{"formula": "In2Al2P3As", "sg": "Cm", "xc": "GGA-PBE", "remark": "doubtful", "static dielectric constant κ": 12.8}
{"formula": "CdI2-type SnSe₂", "case": "freestanding sheet, layer count 2", "xc": "PBE+D3(BJ)", "E_vac − E_VBM [eV]": 5.93}